When WCl5/Si0.5Ge0.5(100)-p(2×2), bare surface, buckled dimers (molecularly adsorbed at 0.82 per nm²) is calculated with r2SCAN+rVV10 (remark: distant slab atoms move, so it may depend on the cell's size; one random arrangement of the alloy; at best metastable, as a reacted form is lower in r2SCAN+rVV10; some Bader basins are ill defined), the net Bader charge on the adsorbate is -1.44 e. When OH* on Cl-precovered Rh(211), 5.6 Cl nm⁻² (1.07 nm² of surface per periodic cell) is calculated with rev-vdW-DF2, the net Bader charge on the adsorbate is -0.38 e, the work function change on adsorption is 0.08 eV and the highest harmonic wavenumber of the adsorbate is 3525 cm-1. When Ir(hfac)(CO)2 adsorbed on Ir(211) precovered with 5.5 CH3 per nm² (1.82 nm² cell, hfac: hexafluoroacetylacetonate) is calculated with rev-vdW-DF2, the net Bader charge on the adsorbate is -0.81 e, the work function change on adsorption is 0.59 eV and the highest harmonic wavenumber of the adsorbate is 3116 cm-1. We ran r2SCAN+rVV10 on AlHMe2 adsorbed on bare monoclinic ZrO2(-111) (molecularly adsorbed at 0.75 per nm²) and found that its net Bader charge on the adsorbate is 0.13 e and its vacuum level shift on adsorption is 0.21 eV. When RuCl2(CO)3* on Al-precovered Ru(0001), 13.8 Al nm⁻² (1.02 nm² of surface per periodic cell) is calculated with rev-vdW-DF2 (remark: an adsorbed state may be short-lived; it may split as it lands), the net Bader charge on the adsorbate is -2.79 e, the work function change on adsorption is 0.46 eV and the highest harmonic wavenumber of the adsorbate is 2023 cm-1. We ran r2SCAN+rVV10 on HfCp(NMe2)3 adsorbed on aminated monoclinic HfO2(001), with 3.8 bridging NH2 and 3.8 bridging OH per nm² (molecularly adsorbed at 0.95 per nm²) (remark: the surface is metastable, as it has a lower form) and found that its net Bader charge on the adsorbate is 0.01 e and its vacuum level shift on adsorption is -0.15 eV. When C2H5 adsorbed on Al/Cu-terminated θ-CuAl2(101) is calculated with rev-vdW-DF2, the net Bader charge on the adsorbate is -0.66 e, the work function change on adsorption (one adsorbate per 1.41 nm²) is -0.12 eV and the highest harmonic wavenumber of the adsorbate is 2988 cm-1. We ran rev-vdW-DF2 on Ru/Si-terminated CsCl-type RuSi(110) precovered with 14.4 F per nm², with SiH4 adsorbed (0.97 nm² of surface per periodic cell) (remark: the surface itself rearranges; an adsorbed state may be short-lived; only a state on top of the layer, and a chemisorbed one may have been missed; it may split as it lands; the layer has a lower arrangement that the search missed; may include a further rebuilding of the surface; the layer is metastable) and found that its net Bader charge on the adsorbate is 0.03 e, its work function change on adsorption is -0.04 eV and its highest harmonic wavenumber of the adsorbate is 2188 cm-1. We ran r2SCAN+rVV10 on GaAs(110) with one OH on each top Ga and one H on each top As, with adsorbed PH3 (molecularly adsorbed at 0.74 per nm²) (remark: the surface is metastable, as it has a lower form) and found that its net Bader charge on the adsorbate is 0.03 e and its vacuum level shift on adsorption is -0.14 eV. When HCO* on I-precovered Mo(110), 5.3 I nm⁻² (1.12 nm² of surface per periodic cell) is calculated with rev-vdW-DF2, the net Bader charge on the adsorbate is -1.17 e, the work function change on adsorption is -0.02 eV and the highest harmonic wavenumber of the adsorbate is 2963 cm-1. When SiH2Cl2 on unterminated Ge(111)-(2×2) adatom/rest-atom surface (molecularly adsorbed at 0.60 per nm²) is calculated with r2SCAN+rVV10 (remark: at best metastable, as a reacted form is lower in r2SCAN+rVV10), the net Bader charge on the adsorbate is -0.05 e and the vacuum level shift on adsorption is -0.09 eV. When Zr(CH3) adsorbed on Al-terminated D023-ZrAl3(110) is calculated with rev-vdW-DF2, the net Bader charge on the adsorbate is 0.64 e, the work function change on adsorption (one adsorbate per 1.47 nm²) is 0.16 eV and the highest harmonic wavenumber of the adsorbate is 2981 cm-1.